Within r2SCAN+rVV10, monoclinic In$_{2}$SnBi$_{2}$ (C2/m, No. 12) is found to have a D$_{calc}$ of 8.74 g/cm3, a formation energy ΔE$_{cp}$ relative to the most competing phases of 124 meV per atom, an atomization energy per atom of 2.68 eV per atom and an electronic DOS g(E$_{F}$) of 0.42 per eV per atom.